gas-phase dissociative ionization e⁻ + Si(iPr)F2 → SiF2 + iPr⁺ + 2 e⁻
functional: r2SCAN-D4//ωB97X-D3(BJ)
remark: not checked against measurements
thermodynamic energy threshold E_thr at 0 K: 8.99 eV

gas-phase dissociative electron attachment e⁻ + SiF4(NHMe2) → SiF3(NHMe2)⁻ (as loosely held pieces) + F
functional: B2GP-PLYP-D3(BJ)//ωB97X-D3(BJ)
remark: not checked against measurements
thermodynamic energy threshold E_thr at 0 K: 4.80 eV

gas-phase dissociative electron attachment e⁻ + ZrCl3(OiPr) → ZrCl2(OiPr)⁻ + Cl
functional: ωB97M-V//ωB97X-D3(BJ)
remark: not checked against measurements
thermodynamic energy threshold E_thr at 0 K: 4.05 eV

the gas-phase ion-pair formation e⁻ + AlMe2(AsH3) → AlMe(AsH3)⁺ + CH3⁻ + e⁻
functional: CCSD(T)//ωB97X-D3(BJ)
remark: not checked against measurements
thermodynamic energy threshold E_thr at 0 K: 8.81 eV

electron-impact ion-pair formation from gas-phase CrO2Cl giving CrOCl⁺ and O⁻
functional: CCSD(T)//ωB97X-D3(BJ)
remark: not checked against measurements; some of this molecule's thresholds have a large triples correction; spin-contaminated; a ground state's spin is unsure
thermodynamic energy threshold E_thr at 0 K: 12.54 eV

the gas-phase dissociative ionization e⁻ + BHCl2 → BHCl⁺ + Cl + 2 e⁻
functional: B2GP-PLYP-D3(BJ)//ωB97X-D3(BJ)
remark: not checked against measurements
thermodynamic energy threshold E_thr at 0 K: 12.67 eV

the gas-phase dissociative electron attachment e⁻ + CH3CHFCH3 → CH3CFCH3 + H⁻, parent molecule: 2-fluoropropane
functional: B2GP-PLYP-D3(BJ)//ωB97X-D3(BJ)
remark: not checked against measurements
thermodynamic energy threshold E_thr at 0 K: 3.53 eV

cleavage of the MgH–vinyl bond upon electron attachment to the isolated molecule to give the MgH⁻ anion and C2H3
functional: r2SCAN-D4//ωB97X-D3(BJ)
remark: not checked against measurements
thermodynamic energy threshold E_thr at 0 K: 2.05 eV